r²SCAN+U predicts that MnInO3 (P63cm) has a highest phonon frequency of 732 cm-1, a mean phonon frequency of 347 cm-1, a Debye temperature of the mean phonon frequency of 666 K, a widest phonon gap of 0 cm-1, a zero point energy of 64.6 meV/atom and an isochoric specific heat at 298 K of 0.445 J/(g K).
r2SCAN predicts that Ga1 O3 P1 S1 (P1) has a highest phonon frequency of 1151 cm-1, a highest longitudinal phonon frequency at gamma of 1148 cm-1, a mean phonon frequency of 441 cm-1, a Debye temperature of the mean phonon frequency of 847 K, a widest phonon gap of 316 cm-1 and a zero point energy of 82.1 meV/atom.
r2SCAN gives Mg1 O5 Ti2 (Cmcm) a mean phonon frequency (Mg) of 298 cm-1, a mean phonon frequency (Ti) of 358 cm-1 and a mean phonon frequency (O) of 439 cm-1.
r2SCAN predicts that Dy1 Na1 S2 (R-3m) (300 K) has a cubic forces at classical thermal displacements percent of harmonic of 20, a four phonon percent of heat carrying phonons scattering of 10 and a tunnelling percent of conductivity of 2.